Computed values

Ta2Rh2GaSb in #122
functional: r²SCAN
electron eff. mass (ab plane): 0.27 m0
electron effective mass m_e* along the c direction: 0.77 m0

InCr2F6 in C2
functional: r²SCAN+U
effective mass of electrons at an angle of 13° to [10−1]: 2.8 m0
electron mass parallel to the b-axis: 9.9 m0
effective mass of electrons at an angle of 10° to [101]: 18 m0